First-principles data

HSE06 + spin-orbit coupling predicts that conduction electrons in cubic Cu3PO4 [P-43m] has a S at carrier concentration 1e+18 cm⁻³ and T = 600 K of -483 μV K⁻¹, a S at carrier concentration 1e+19 cm⁻³ and T = 600 K of -288 μV K⁻¹ and a S at carrier concentration 1e+20 cm⁻³ and T = 600 K of -116 μV K⁻¹.

r2SCAN+rVV10 predicts that Na3Sr3GaP4 [P63mc] has an average vibrational frequency of the sodium atoms of 150 1/cm, an average vibrational frequency of the strontium atoms of 113 1/cm, an average vibrational frequency of the gallium atoms of 166 1/cm and an average vibrational frequency of the phosphorus atoms of 217 1/cm.

DFT-r2SCAN predicts that monoclinic GaIn3N4 [Cm] has a hole Fröhlich mass of 1.2 m₀ and a Fröhlich effective mass for electrons of 0.056 m₀.

r2SCAN + spin-orbit coupling predicts that holes in Li2CrO4 [R-3] (remark: The holes are so heavy that they may hop rather than move in bands, which the calculation assumes) has a maximum power factor per unit relaxation time (PF/τ) at 300 K of 4.9 ×10¹⁰ W/(m K² s), a maximum power factor per unit relaxation time (PF/τ) at 600 K of 4.7 ×10¹⁰ W/(m K² s) and a maximum power factor per unit relaxation time (PF/τ) at 900 K of 3.9 ×10¹⁰ W/(m K² s).

DFT-r2SCAN gives triclinic TaInF6 [P1] an index of refraction (polarization at polar angle 40° from z, azimuth −129° from x) of 1.630, an index of refraction (polarization at polar angle 88° from z, azimuth 139° from x) of 1.632 and an index of refraction (polarization at polar angle 50° from z, azimuth 48° from x) of 1.660.

r2SCAN+rVV10 and r2SCAN predicts that orthorhombic BiSeI [Pnma] has a frequency ω of the strongest infrared-active mode of 47 1/cm, a maximum IR mode intensity of 247 km/mol, an infrared intensity sum of 595 km/mol and a highest LO frequency of the IR-active modes of 194 1/cm.

DFT-r2SCAN gives tetragonal Zn2La2SbAsO2 [P4mm] (evaluated at temperature T = 600 K) a median group speed of heat-carrying modes in the direction of poorest heat conduction of 1.6 km/s and a median phonon lifetime (heat-carrying modes, minimum-κ direction) of 15 ps.

r2SCAN+U gives Cs2KFeF6 [Fm-3m] a largest phonon frequency in the Brillouin zone of 514 1/cm, a phonon band center of 201 1/cm, a θ_D (from mean phonon frequency) of 385 K, a widest phononic band gap of 70 1/cm, a ZPVE of 37.3 meV per atom and a gravimetric heat capacity at constant volume (298 K) of 0.473 J g⁻¹ K⁻¹.